We ran RPBE on r²SCAN geometries on K_i in amorphous Ta36Si14N50 (largest interstitial voids as initial sites, relaxed, arithmetic mean over sites) (remark: the same calculation in r2SCAN missed its lab check; a learned potential made the glass; the glass settled further at some sites; single hops understate the barrier to diffusion) and found that its lowest single-hop migration barrier is 2.09 eV and its formation energy of the saddle-point configuration of the lowest-barrier hop, with μ_K = E(bulk K) is 3.71 eV.